DFT results

According to transition-state theory on r2SCAN+rVV10 (no better than guessing on published processes), the initial uptake of MoO2Cl2 after the inhibitor pyridine (100 Pa; a full layer wherever it stays) on pristine Cu(111) compared to a-HfO2 with a surface OH density of 6.7 per nm² (p_precursor = 10 Pa) (remark: this method missed its lab check on sticking probabilities; first steps on ideal surfaces, not a film's selectivity; one patch of a glass that a learned potential made; the limits are for a further step that takes 1 s or no time; this approach missed its lab check on selectivity) has a lower limit of log10 of the uptake rate on Cu(111) over that on HfO2 (250 °C) of -11.1, a lower limit of log10 of the uptake rate on Cu(111) over that on HfO2 (400 °C) of -3.3, a lower limit of log10 of the uptake rate on Cu(111) over that on HfO2 (550 °C) of -5.7, a upper limit of log10 of the uptake rate on Cu(111) over that on HfO2 (250 °C) of -8.2, a upper limit of log10 of the uptake rate on Cu(111) over that on HfO2 (400 °C) of 0.0 and a upper limit of log10 of the uptake rate on Cu(111) over that on HfO2 (550 °C) of 0.0.